Relaxed structures from a DFT study of interstitial B in MgZnSe2 (P-4m2)

They can include metastable forms and reference structures, such as a clean host or a free molecule. Learned potentials proposed many of the starting structures, and made any amorphous part.

A periodic cell (BMg12Se24Zn12, atomic moments summing to 0.5 μB), relaxed in r2SCAN+rVV10:
49
Lattice="-4.0806 -8.1612 -5.8158 4.0806 -8.1612 5.8158 -8.1612 4.0806 5.8158" pbc="T T T"
Zn -2.079 -10.267 -2.924
Zn -6.102 -6.136 -2.876
Se -2.119 -12.321 -1.561
Se -1.987 -8.151 -1.642
Se -6.156 -8.213 -1.507
Se -6.111 -4.086 -1.495
Se -2.036 -4.12 -1.497
Mg -4.036 -8.059 -0.156
Mg -0.084 -12.269 -0.001
Mg -8.196 -4.092 -0.003
Mg -4.075 -4.122 0.04
Mg 0.003 -4.138 0.016
Mg -0.046 -0.031 0.061
Se -3.096 -10.125 1.1
Se -0.017 -14.292 1.547
Se 0.246 -10.242 1.546
Se -8.206 -6.15 1.505
Se -4.178 -6.191 1.52
Se -0.112 -6.196 1.505
Se -4.11 -2.063 1.524
Se -0.05 -2.097 1.539
Se -8.145 -2.042 1.492
B -4.868 -10.617 1.564
Zn -6.341 -10.296 2.879
Zn -6.212 -6.189 2.931
Zn -2.133 -6.18 2.857
Zn 1.89 -6.191 2.915
Zn -6.137 -2.085 2.913
Zn -2.083 -2.085 2.902
Zn -10.17 -2.016 2.85
Zn -1.614 -10.164 3.125
Se -2.132 -4.145 4.223
Se -6.213 -8.227 4.289
Se 2.01 -8.196 4.34
Se -6.142 -4.132 4.272
Se -6.136 -0.048 4.288
Se -6.193 -12.297 4.363
Se -2.042 -8.139 4.353
Mg -4.158 -8.18 5.787
Mg -8.169 -4.141 5.8
Mg -4.11 -4.101 5.825
Mg -0.126 -4.149 5.76
Mg -4.126 -0.051 5.842
Mg -0.007 -8.145 5.889
Se -3.994 -6.15 7.33
Se -4.311 -2.084 7.331
Se 0.023 -6.105 7.397
Zn -5.942 -6.147 8.788
Zn -2.014 -6.142 8.772

A periodic cell (BMg12Se24Zn12, atomic moments summing to 0.5 μB), relaxed in r2SCAN+rVV10 with forces of up to 0.13 eV/Å left:
49
Lattice="-4.0806 -8.1612 -5.8158 4.0806 -8.1612 5.8158 -8.1612 4.0806 5.8158" pbc="T T T"
Zn -6.117 -6.105 -2.936
Se -2.014 -12.207 -1.55
Se -6.113 -8.155 -1.57
Se -2.003 -8.134 -1.59
Se -6.131 -4.091 -1.521
Se -2.039 -4.054 -1.534
Mg -4.058 -8.15 -0.078
Mg -8.122 -4.023 0.04
Mg -4.087 -4.039 -0.019
Mg -0.132 -8.204 0.103
Se -8.175 -6.146 1.45
Se -4.049 -1.966 1.436
Se 0.015 -14.268 1.526
Se -4.052 -10.179 1.476
Se -4.072 -6.121 1.476
Se 0.041 -6.092 1.48
Se -8.121 -1.957 1.511
Se 0.012 -2.016 1.504
Se -0.03 -10.249 1.603
Zn -6.153 -6.515 2.68
Zn -2.045 -2.02 2.844
Zn -6.053 -10.293 2.89
Zn -2.07 -10.215 2.942
Zn -10.186 -6.115 2.87
Zn -2.021 -6.114 2.869
Zn -10.159 -1.981 2.866
Zn -6.073 -1.828 2.903
Se -2.038 -4.065 4.227
Se -6.077 -12.218 4.336
Se -6.085 -8.337 4.299
Se -2.037 -8.128 4.257
Se 2.071 -8.12 4.256
B -5.705 -3.264 4.25
Se -6.128 0.205 4.262
Se -6.197 -5.045 4.701
Mg -4.097 -0.035 5.726
Mg -8.152 -12.216 5.805
Mg -8.149 -8.159 5.809
Mg -4.047 -8.07 5.82
Mg 0.021 -8.096 5.757
Mg -4.015 -3.981 5.844
Mg 0.008 -4.046 5.754
Mg -8.145 0.048 5.773
Se 0.027 -6.066 7.293
Se -4.012 -6.046 7.373
Se -4.026 -1.976 7.374
Zn -6.078 -6.095 8.714
Zn -1.983 -5.998 8.704
Zn -6.081 -2.009 8.706

A periodic cell (BMg12Se24Zn12, charge -1), relaxed in r2SCAN+rVV10:
49
Lattice="-4.0806 -8.1612 -5.8158 4.0806 -8.1612 5.8158 -8.1612 4.0806 5.8158" pbc="T T T"
Zn -2.164 -10.301 -2.878
Zn -2.067 -6.208 -2.896
Zn -6.16 -6.015 -2.757
Se -6.169 -3.948 -1.58
Se -2.108 -8.262 -1.539
Se -6.191 -8.13 -1.498
Se -2.098 -12.302 -1.423
Se -2.065 -4.23 -1.417
Mg -0.055 -8.452 -0.006
Mg -4.14 -8.119 0.018
Mg -8.086 -4.167 -0.007
Mg -4.24 -4.113 -0.029
Mg -0.033 -12.379 0.095
Mg -4.148 -12.193 0.108
Mg -0.004 -4.229 0.059
Mg 0.034 -0.141 0.102
Se 0.75 -6.375 1.245
Se -8.342 -6.204 1.531
Se -4.368 -6.1 1.53
Se -8.212 -2.115 1.539
Se -4.143 -2.07 1.536
Se -0.051 -14.416 1.597
Se 0.095 -10.398 1.618
Se -3.945 -10.105 1.574
Se -0.123 -2.212 1.595
B -1.108 -6.905 1.786
Zn -1.841 -8.871 2.195
Zn -6.322 -6.226 2.9
Zn -2.295 -5.783 2.94
Zn -6.179 -2.113 2.918
Zn 2.078 -10.326 3.017
Zn -5.935 -10.224 2.99
Zn -2.17 -1.999 2.972
Se -6.195 -4.199 4.239
Se -6.149 -0.057 4.294
Se -6.115 -12.289 4.353
Se 2.061 -8.264 4.41
Se -6.17 -8.21 4.363
Se -2.08 -7.959 4.48
Se -2.179 -3.924 4.47
Mg -4.125 -8.194 5.885
Mg -0.029 -8.145 5.89
Mg -4.27 -4.111 5.923
Mg -4.126 -0.089 5.855
Se -4.093 -6.162 7.433
Se 0.006 -6.101 7.401
Se -3.916 -2.077 7.452
Zn -2.021 -6.148 8.763
Zn -5.821 -2.114 8.974

A periodic cell (BMg24Se48Zn24, charge +3), relaxed in r2SCAN+rVV10:
97
Lattice="0 8.1612 11.6317 8.1612 -12.2419 0 8.1612 12.2419 0" pbc="T T T"
Mg 8.019 -8.033 0.003
Mg 4.104 -4.095 0.023
Mg 8.138 -4.062 0.007
Mg 12.268 -4.062 0.011
Mg 4.228 -0.132 0.009
Mg 16.194 -0.137 0.01
B 2.048 2.045 0.001
Mg 8.146 8.139 0.027
Se 8.514 -10.2 1.298
Se 3.751 2.048 1.29
Se 8.159 -6.077 1.549
Se 8.164 -2.035 1.526
Se 12.236 -2.029 1.523
Se 8.201 2.033 1.457
Se 12.226 2.042 1.453
Se 8.189 6.101 1.531
Se 12.234 6.107 1.527
Se 4.089 -2.08 1.571
Se 4.099 6.163 1.554
Se 8.16 10.156 1.572
Zn 6.096 -6.071 2.883
Zn 10.207 -6.1 2.893
Zn 6.149 -2.083 2.912
Zn 10.201 -2.042 2.893
Zn 10.216 2.044 2.882
Zn 10.213 6.109 2.929
Zn 6.165 6.164 2.887
Zn 6.092 10.159 2.896
Zn 10.206 10.16 2.937
Zn 2.057 2.046 3.146
Zn 13.888 2.038 3.145
Zn 6.556 2.031 3.166
Se 6.116 -4.092 4.311
Se 10.201 -4.076 4.271
Se 6.106 -0.017 4.289
Se 10.206 0.01 4.258
Se 14.31 -0.012 4.275
Se 2.055 4.134 4.328
Se 6.116 4.099 4.267
Se 10.218 4.052 4.286
Se 14.319 4.102 4.257
Se 10.206 8.135 4.306
Se 6.128 8.154 4.306
Se 10.21 12.201 4.328
Mg 8.162 -8.146 5.823
Mg 8.174 -4.081 5.779
Mg 8.183 -0.021 5.791
Mg 12.234 -0.016 5.779
Mg 4.106 4.083 5.826
Mg 8.17 4.084 5.8
Mg 12.271 4.081 5.794
Mg 12.236 8.147 5.826
Mg 4.067 8.161 5.774
Mg 8.169 8.161 5.816
Mg 8.168 12.26 5.844
Mg 4.081 0.006 5.855
Se 8.144 -6.091 7.35
Se 8.125 -2.051 7.308
Se 8.141 2.018 7.335
Se 12.271 2.019 7.329
Se 4.081 2.06 7.341
Se 4.103 6.145 7.344
Se 8.176 6.108 7.322
Se 12.248 6.094 7.328
Se 4.121 10.196 7.298
Se 8.169 10.204 7.319
Se 12.239 10.191 7.327
Se 8.173 14.311 7.334
Zn 10.207 2.489 8.43
Zn 10.205 -2.042 8.499
Zn 2.042 5.694 8.455
Zn 6.092 -2.046 8.707
Zn 6.091 2.069 8.737
Zn 6.167 6.096 8.714
Zn 14.248 6.096 8.734
Zn 10.209 6.156 8.698
Zn 6.154 10.2 8.696
Zn 10.2 10.202 8.699
Zn 10.206 14.247 8.716
Zn 6.159 14.31 8.728
Se 6.083 0.004 10.062
Se 6.119 4.087 10.108
Se 10.205 4.13 10.141
Se 14.292 4.078 10.113
Se 6.161 8.153 10.059
Se 10.204 8.169 10.079
Se 14.253 8.152 10.069
Se 6.165 12.246 10.056
Se 10.202 12.228 10.085
Se 10.208 16.273 10.149
Se 10.201 -0.343 10.352
Se 2.049 8.505 10.355
Mg 8.18 8.121 11.598
Mg 12.226 8.129 11.598
Mg 8.178 12.268 11.603
Mg 12.224 12.277 11.599
Mg 4.222 12.379 11.624

A periodic cell (BMg24Se48Zn24, charge +1), relaxed in r2SCAN+rVV10:
97
Lattice="0 8.1612 11.6317 8.1612 -12.2419 0 8.1612 12.2419 0" pbc="T T T"
Mg 8.117 -4.074 0
Mg 12.189 -4.11 0.042
Mg 4.048 -4.022 0.037
Mg 12.236 -0.013 0.018
Mg 12.253 4.104 0.016
Mg 8.125 8.175 0.009
Mg 8.186 -8.199 0.096
Mg 8.166 12.295 0.091
Se 5.079 2.028 0.796
Se 8.091 -6.128 1.537
Se 12.19 -2.057 1.548
Se 8.124 -2.031 1.525
Se 4.026 -1.934 1.544
Se 8.435 2.03 1.499
Se 12.324 2.048 1.523
Se 4.029 6.027 1.531
Se 8.133 6.126 1.529
Se 12.208 6.162 1.526
Se 8.082 10.226 1.543
Se 8.174 -10.192 1.827
Zn 3.246 2.046 2.067
Zn 10.121 -6.227 2.883
Zn 6.056 -6.094 2.93
Zn 10.153 -2.077 2.93
Zn 6.094 -2.013 2.904
Zn 6.457 2.029 2.904
Zn 6.096 6.099 2.896
Zn 10.177 6.178 2.917
Zn 6.053 10.192 2.946
Zn 10.113 10.332 2.881
Zn 10.362 2.036 2.97
Zn 14.205 2.047 3.059
B 1.635 2.049 3.154
Se 6.049 4.024 4.249
Se 10.168 -4.178 4.27
Se 6.095 -4.042 4.283
Se 6.058 0.042 4.27
Se 10.156 -0.026 4.316
Se 1.832 3.859 4.276
Se 10.182 4.115 4.286
Se 14.176 4.134 4.345
Se 6.084 8.128 4.29
Se 10.192 8.276 4.258
Se 9.98 12.494 4.282
Se 14.18 -0.028 4.357
Mg 8.137 -4.071 5.805
Mg 8.099 -0.005 5.824
Mg 3.984 0.08 5.776
Mg 3.983 3.985 5.773
Mg 8.121 4.021 5.773
Mg 4.039 8.127 5.809
Mg 8.152 8.145 5.781
Mg 12.217 8.202 5.811
Mg 12.153 -0.021 5.885
Mg 12.154 4.126 5.889
Mg 16.18 4.142 5.877
Mg 8.013 12.285 5.912
Se 8.149 -2.042 7.338
Se 4.013 6.049 7.283
Se 8.201 6.066 7.255
Se 8.197 10.184 7.299
Se 12.236 10.27 7.297
Se 8.14 -6.066 7.381
Se 4.082 2.034 7.381
Se 8.138 2.022 7.358
Se 12.2 2.05 7.366
Se 12.243 6.185 7.372
Se 4.061 10.152 7.363
Se 8.179 14.354 7.352
Zn 6.133 5.998 8.568
Zn 6.104 -2.008 8.712
Zn 10.182 -2.047 8.725
Zn 2.018 6.125 8.74
Zn 10.186 6.118 8.718
Zn 6.153 10.182 8.665
Zn 10.218 10.218 8.709
Zn 6.129 14.394 8.673
Zn 6.129 2.017 8.775
Zn 10.165 2.038 8.751
Zn 14.269 6.185 8.778
Zn 10.206 14.308 8.758
Se 6.25 8.04 9.898
Se 6.272 12.314 9.933
Se 10.189 -0.03 10.146
Se 2.017 4.107 10.139
Se 6.077 4.079 10.111
Se 10.166 4.081 10.121
Se 14.231 4.122 10.136
Se 2.023 8.184 10.149
Se 10.227 8.169 10.081
Se 10.234 12.253 10.099
Se 6.165 -0.022 10.164
Se 14.307 8.233 10.157
Mg 4.222 8.009 11.378
Mg 4.227 12.379 11.386
Mg 8.183 8.15 11.59
Mg 8.199 12.251 11.623

A periodic cell (BMg24Se48Zn24, charge -1), relaxed in r2SCAN+rVV10:
97
Lattice="0 8.1612 11.6317 8.1612 -12.2419 0 8.1612 12.2419 0" pbc="T T T"
Mg 8.141 -4.089 0.009
Mg 4.087 0.017 0.049
Mg 8.169 0.007 0.012
Mg 4.101 4.072 0.016
Mg 12.315 0.088 0.067
Mg 12.328 3.982 0.05
Se 7.403 -10.205 0.392
Se 8.141 -6.172 1.487
Se 4.071 -2.058 1.528
Se 8.151 -2.046 1.525
Se 12.24 -2.028 1.51
Se 8.153 2.047 1.526
Se 4.069 6.144 1.497
Se 8.15 6.121 1.483
Se 12.24 6.099 1.498
Se 8.131 10.24 1.501
Se 4.049 2.054 1.551
Se 12.314 2.038 1.696
B 8.092 -10.201 2.219
Zn 1.857 2.05 2.815
Zn 6.1 -6.125 2.897
Zn 10.186 -6.136 2.889
Zn 6.109 -2.031 2.918
Zn 10.205 -2.035 2.902
Zn 6.1 2.049 2.881
Zn 10.217 2.027 2.881
Zn 6.114 6.127 2.876
Zn 10.192 6.119 2.875
Zn 6.093 10.214 2.918
Zn 10.18 10.235 2.911
Zn 14.521 2.043 3.278
Se 6.121 -4.075 4.284
Se 10.188 -4.081 4.268
Se 2.042 -0.026 4.309
Se 6.107 0.014 4.291
Se 10.149 -0.011 4.3
Se 2.041 4.121 4.287
Se 6.118 4.098 4.261
Se 10.13 4.09 4.255
Se 6.123 8.147 4.273
Se 10.173 8.159 4.251
Se 14.206 4.23 4.44
Se 6.032 12.105 4.451
Mg 8.157 -4.09 5.811
Mg 4.06 -0.013 5.81
Mg 8.127 0.002 5.836
Mg 0.013 4.084 5.793
Mg 4.066 4.127 5.755
Mg 8.133 4.125 5.807
Mg 12.124 4.073 5.799
Mg 12.214 8.148 5.773
Mg 4.072 8.161 5.783
Mg 8.155 8.169 5.806
Mg 8.163 12.201 5.814
Mg 12.14 -0.047 5.876
Se 8.169 -6.131 7.327
Se 12.251 2.047 7.315
Se 4.004 2.088 7.254
Se 8.161 2.082 7.317
Se 4.105 6.127 7.315
Se 12.136 6.101 7.286
Se 12.217 10.177 7.314
Se 8.165 14.268 7.318
Se 8.151 -2.055 7.355
Se 8.147 6.149 7.356
Se 4.059 10.152 7.366
Se 8.171 10.177 7.368
Zn 6.043 2.15 8.59
Zn 14.205 6.02 8.576
Zn 6.088 -2.059 8.707
Zn 10.182 -2.067 8.742
Zn 10.227 2.096 8.68
Zn 2.067 6.079 8.674
Zn 6.11 6.157 8.736
Zn 6.119 10.194 8.721
Zn 10.209 10.192 8.743
Zn 6.135 14.263 8.698
Zn 10.191 14.256 8.727
Zn 10.182 6.171 8.754
Se 6.012 0.122 9.909
Se 14.155 8.025 9.928
Se 10.297 0.043 10.024
Se 2.024 4.067 10.098
Se 6.11 4.102 10.09
Se 10.181 4.104 10.105
Se 14.271 4.066 10.07
Se 2.123 8.101 10.059
Se 6.117 8.174 10.132
Se 6.13 12.237 10.092
Se 10.254 12.228 10.129
Se 10.237 8.182 10.163
Mg 8.151 0.199 11.298
Mg 16.29 7.942 11.314
Mg 4.07 4.069 11.62
Mg 12.239 4.104 11.606
Mg 8.183 12.226 11.607
Mg 8.138 16.338 11.625

A periodic cell (BMg24Se48Zn24, atomic moments summing to 0.6 μB), relaxed in r2SCAN+rVV10:
97
Lattice="0 8.1612 11.6317 8.1612 -12.2419 0 8.1612 12.2419 0" pbc="T T T"
Mg 8.166 -4.071 0.008
Mg 4.066 0.037 0.048
Mg 8.158 0.01 0.005
Mg 12.264 0.046 0.026
Mg 12.273 4.036 0.018
Mg 4.074 4.057 0.031
Se 7.566 -10.201 0.496
Se 8.163 -6.149 1.504
Se 4.079 -2.041 1.515
Se 8.156 -2.035 1.523
Se 12.237 -2.032 1.503
Se 8.14 2.044 1.525
Se 4.084 6.136 1.499
Se 8.157 6.119 1.494
Se 12.241 6.119 1.492
Se 8.162 10.232 1.511
Se 12.292 2.044 1.616
Se 3.978 2.051 1.59
B 8.193 -10.189 2.272
Zn 6.101 -6.101 2.878
Zn 10.216 -6.112 2.886
Zn 6.112 -2.025 2.899
Zn 10.202 -2.031 2.894
Zn 10.202 2.04 2.877
Zn 6.073 2.051 2.878
Zn 6.121 6.13 2.881
Zn 10.199 6.126 2.875
Zn 6.098 10.199 2.884
Zn 10.213 10.216 2.901
Zn 14.367 2.049 3.131
Zn 1.911 2.056 3.068
Se 6.114 -4.071 4.271
Se 10.196 -4.072 4.268
Se 6.122 0.014 4.276
Se 10.196 0.004 4.277
Se 6.138 4.096 4.259
Se 10.176 4.089 4.25
Se 2.076 4.172 4.344
Se 14.274 4.175 4.348
Se 6.123 8.162 4.265
Se 10.179 8.159 4.255
Se 2.075 -0.058 4.351
Se 6.11 12.162 4.353
Mg 8.156 -4.076 5.793
Mg 4.111 -0.003 5.831
Mg 8.159 0.024 5.796
Mg 12.211 -0.019 5.828
Mg 0.023 4.093 5.83
Mg 4.123 4.127 5.798
Mg 8.163 4.119 5.795
Mg 12.191 4.077 5.782
Mg 4.08 8.163 5.784
Mg 8.155 8.173 5.806
Mg 12.217 8.155 5.774
Mg 8.18 12.215 5.839
Se 8.174 -6.106 7.337
Se 8.157 -2.029 7.314
Se 12.283 2.049 7.304
Se 4.035 2.082 7.287
Se 8.174 2.076 7.309
Se 4.131 6.142 7.327
Se 8.161 6.147 7.345
Se 12.166 6.105 7.284
Se 4.087 10.182 7.333
Se 12.213 10.18 7.315
Se 8.167 14.273 7.34
Se 8.153 10.181 7.365
Zn 6.077 2.139 8.616
Zn 14.223 6.044 8.6
Zn 6.097 -2.045 8.662
Zn 10.199 -2.044 8.681
Zn 10.245 2.09 8.653
Zn 2.091 6.092 8.673
Zn 10.187 6.144 8.742
Zn 6.139 6.158 8.745
Zn 6.117 10.195 8.735
Zn 10.195 10.195 8.732
Zn 6.14 14.266 8.731
Zn 10.198 14.274 8.735
Se 6.014 0.09 9.934
Se 14.162 8.079 9.944
Se 10.286 0.036 10.009
Se 2.116 8.14 10.034
Se 2.043 4.088 10.099
Se 6.136 4.101 10.096
Se 10.197 4.086 10.098
Se 14.29 4.084 10.084
Se 6.106 8.177 10.139
Se 10.21 8.172 10.134
Se 6.108 12.232 10.114
Se 10.222 12.232 10.114
Mg 8.146 0.286 11.277
Mg 8.131 20.112 11.284
Mg 4.09 4.087 11.612
Mg 12.25 4.092 11.604
Mg 8.166 12.23 11.616
Mg 8.162 16.326 11.63

A periodic cell (BMg24Se48Zn24, charge +2, atomic moments summing to 0.7 μB), relaxed in r2SCAN+rVV10:
97
Lattice="0 8.1612 11.6317 8.1612 -12.2419 0 8.1612 12.2419 0" pbc="T T T"
Mg 8.193 -8.162 0.04
Mg 4.066 -4.053 0.015
Mg 12.21 -4.09 0.005
Mg 12.257 4.099 0.001
Mg 8.178 12.223 0.036
Se 4.894 2.045 0.941
Se 8.085 -6.113 1.499
Se 12.204 -2.06 1.534
Se 4.053 -1.969 1.528
Se 8.139 -2.041 1.521
Se 8.379 2.023 1.47
Se 12.291 2.031 1.497
Se 4.058 6.059 1.513
Se 8.144 6.111 1.527
Se 12.212 6.142 1.519
Se 8.079 10.193 1.527
Se 8.185 -10.212 1.789
Zn 3.098 2.075 2.25
Zn 10.132 -6.074 2.768
Zn 10.133 10.168 2.798
Zn 6.059 -6.086 2.909
Zn 10.171 -2.064 2.913
Zn 6.116 -2.033 2.898
Zn 6.46 2.035 2.933
Zn 10.317 2.021 2.947
Zn 6.115 6.11 2.896
Zn 10.184 6.134 2.912
Zn 6.049 10.17 2.935
Zn 14.126 2.03 3.052
B 1.385 2.021 3.304
Se 1.85 0.238 4.221
Se 1.876 3.827 4.194
Se 10.181 -4.152 4.271
Se 6.103 -4.056 4.278
Se 6.068 0.028 4.26
Se 10.172 -0.027 4.302
Se 14.211 -0.034 4.331
Se 6.073 4.042 4.258
Se 10.192 4.084 4.282
Se 14.23 4.116 4.303
Se 6.096 8.129 4.288
Se 10.2 8.222 4.269
Mg 8.14 -4.076 5.799
Mg 8.116 -0.008 5.812
Mg 4.031 0.076 5.802
Mg 4.038 3.98 5.8
Mg 8.139 4.04 5.789
Mg 4.057 8.128 5.805
Mg 8.154 8.141 5.784
Mg 12.234 8.188 5.81
Mg 12.171 -0.021 5.865
Mg 12.194 4.111 5.854
Mg 16.193 4.116 5.888
Mg 8.012 12.268 5.92
Se 8.156 -2.045 7.324
Se 8.145 2.021 7.341
Se 12.22 2.046 7.345
Se 4.029 6.054 7.276
Se 8.195 6.084 7.275
Se 4.069 10.156 7.344
Se 8.201 10.178 7.301
Se 12.236 10.255 7.292
Se 8.152 -6.083 7.359
Se 4.085 2.027 7.387
Se 12.256 6.163 7.351
Se 8.189 14.328 7.353
Zn 6.132 6.035 8.592
Zn 6.115 -2.022 8.694
Zn 10.189 -2.044 8.701
Zn 10.177 2.049 8.718
Zn 2.031 6.111 8.723
Zn 10.202 6.117 8.704
Zn 6.147 10.181 8.661
Zn 10.222 10.207 8.71
Zn 6.122 14.353 8.678
Zn 6.146 2.018 8.762
Zn 14.274 6.162 8.758
Zn 10.211 14.297 8.766
Se 6.231 8.079 9.943
Se 6.259 12.277 9.962
Se 6.162 -0.033 10.142
Se 10.195 -0.022 10.112
Se 2.027 4.101 10.128
Se 6.085 4.084 10.089
Se 10.181 4.08 10.102
Se 14.25 4.101 10.111
Se 2.029 8.174 10.114
Se 10.227 8.16 10.072
Se 14.308 8.214 10.135
Se 10.238 12.24 10.094
Mg 4.193 8.014 11.399
Mg 4.202 12.392 11.385
Mg 8.127 4.106 11.596
Mg 8.19 8.13 11.589
Mg 12.24 8.13 11.623
Mg 8.206 12.25 11.614
Mg 8.131 16.305 11.622

A periodic cell (BMg24Se48Zn24, charge -2, atomic moments summing to 0.5 μB), relaxed in r2SCAN+rVV10:
97
Lattice="0 8.1612 11.6317 8.1612 -12.2419 0 8.1612 12.2419 0" pbc="T T T"
Mg 4.015 -4.053 0.021
Mg 8.183 -0.035 0.001
Mg 12.248 0.059 0.004
Mg 12.127 4.166 0.033
Mg 8.199 12.146 0.043
Mg 4.164 0.142 0.087
Mg 7.936 7.774 0.271
Se 9.27 5.812 1.193
B 7.251 5.599 1.34
Se 8.26 -10.246 1.532
Se 8.202 -6.165 1.488
Se 8.16 -2.079 1.525
Se 4.114 -1.993 1.525
Se 12.254 -1.994 1.514
Se 8.265 1.959 1.521
Se 12.32 2.101 1.533
Se 3.891 6.211 1.518
Se 8.155 10.059 1.53
Se 4.291 2.216 1.56
Se 12.521 6.18 1.573
Zn 6.499 3.725 2.097
Zn 6.099 6.538 2.701
Zn 10.148 -6.115 2.949
Zn 10.201 -2.029 2.89
Zn 10.261 2.036 2.884
Zn 2.218 2.102 2.861
Zn 14.377 2.098 2.899
Zn 10.225 10.214 2.886
Zn 6.133 10.305 2.916
Zn 6.308 -6.096 2.979
Zn 6.139 -1.944 3.002
Zn 10.616 6.086 3.15
Se 6.149 0.107 4.216
Se 6.174 -4.063 4.322
Se 10.159 -4.066 4.306
Se 2.088 0.026 4.254
Se 10.21 -0.008 4.294
Se 14.305 0.08 4.306
Se 2.061 4.09 4.322
Se 14.356 4.1 4.336
Se 10.245 8.179 4.337
Se 6.059 8.33 4.349
Se 10.286 4.014 4.394
Se 6.13 4.401 4.415
Mg 4.186 -0.018 5.749
Mg 8.097 -0.019 5.758
Mg 12.242 -0.024 5.809
Mg 4.12 4.059 5.832
Mg 8.159 4.083 5.821
Mg 4.024 8.109 5.83
Mg 8.142 8.109 5.776
Mg 12.299 8.145 5.835
Mg 8.215 12.256 5.796
Mg 8.166 -4.043 5.887
Mg 0.058 4.099 5.871
Mg 12.326 4.052 5.878
Se 4.081 2.009 7.338
Se 8.155 2.019 7.329
Se 12.244 2.004 7.349
Se 4.035 10.163 7.312
Se 8.178 10.167 7.262
Se 12.311 10.187 7.312
Se 8.181 14.283 7.343
Se 8.193 -6.096 7.392
Se 8.181 -2.003 7.391
Se 4.062 6.098 7.385
Se 8.174 6.12 7.361
Se 12.281 6.11 7.368
Zn 6.111 10.143 8.62
Zn 10.238 10.151 8.618
Zn 6.117 2.024 8.719
Zn 10.183 2.036 8.703
Zn 6.121 6.102 8.738
Zn 10.212 6.121 8.718
Zn 6.133 14.258 8.711
Zn 6.134 -2.02 8.763
Zn 10.214 -2.033 8.773
Zn 2.06 6.094 8.822
Zn 14.317 6.102 8.777
Zn 10.221 14.319 8.756
Se 6.097 12.162 9.956
Se 10.222 12.165 9.959
Se 10.218 0.023 10.113
Se 14.264 4.045 10.118
Se 6.081 4.064 10.117
Se 10.165 4.084 10.081
Se 6.143 8.157 10.095
Se 10.226 8.158 10.085
Se 14.315 8.162 10.142
Se 6.079 0.009 10.152
Se 2.099 8.176 10.176
Se 10.078 16.317 10.189
Mg 8.152 12.081 11.489
Mg 8.165 -0.056 11.621
Mg 8.136 4.055 11.626
Mg 12.196 4.112 11.618
Mg 4.136 12.349 11.614

A periodic cell (BMg12Se24Zn12, charge +3), relaxed in r2SCAN+rVV10:
49
Lattice="-4.0806 -8.1612 -5.8158 4.0806 -8.1612 5.8158 -8.1612 4.0806 5.8158" pbc="T T T"
Zn -6.276 -5.943 -3.021
Zn -4.063 -8.17 -2.876
Se -6.184 -8.546 -1.691
Se -2.141 -12.373 -1.469
Se -2.095 -8.218 -1.487
Se -2.065 -4.072 -1.509
Se -6.127 -4.141 -1.427
Mg -0.052 -12.228 -0.043
Mg -8.212 -4.133 0.042
Mg -4.055 -4.168 0.072
Mg -4.145 -8.347 0.196
Mg 0.034 -8.215 0.154
Se -8.208 -6.191 1.545
Se -4.187 -6.22 1.542
Se -0.082 -6.114 1.543
Se -8.062 -2.079 1.535
Se 0.005 -14.356 1.565
Se -0.087 -10.295 1.566
Se -4.143 -10.354 1.658
Se -3.894 -2.127 1.732
Se -0.383 -2.099 1.72
Zn -2.128 -6.165 2.881
Zn 1.978 -6.198 2.883
B -2.187 -2.185 2.932
Zn -10.006 -1.949 2.937
Zn -6.206 -10.306 3
Zn -2.082 -10.237 3
Zn -10.084 -6.31 3.046
Zn -6.185 -6.22 2.984
Zn -6.094 -2.106 3.026
Se -2.151 -3.901 4.116
Se 1.908 -8.229 4.242
Se -6.164 -8.255 4.337
Se -2.06 -8.167 4.329
Se -6.212 -4.163 4.324
Se -6.119 -0.023 4.314
Se -6.19 -12.346 4.382
Mg 3.917 -8.224 5.692
Mg -4.104 -8.186 5.83
Mg -4.157 -4.095 5.803
Mg -0.139 -4.084 5.797
Mg -8.178 -0.075 5.777
Mg -0.027 -8.25 5.871
Mg -4.161 -0.096 5.9
Se -0.107 -6.158 7.309
Se -4.101 -6.136 7.321
Se -4.121 -2.116 7.386
Zn -6.147 -6.158 8.659
Zn -2.115 -6.152 8.741
